Crystal & Space group & System & Method & Result \\
\hline
tetragonal ordered Ge$_{0.1}$Si$_{0.9}$ & I$\bar{4}$m2 & - & PET-OMAD-S (machine-learned potential) & K$_0$ 86 GPa \\
trigonal ordered SnS$_{0.5}$Se$_{1.5}$ & P3m1 & -1.5% biaxial strain parallel to (0001) & PET-OMat-S+D3(BJ) (machine-learned potential) & ΔE vs. the undeformed cell 4.268 meV/atom; mean biaxial stress (tension positive) -1.869 GPa \\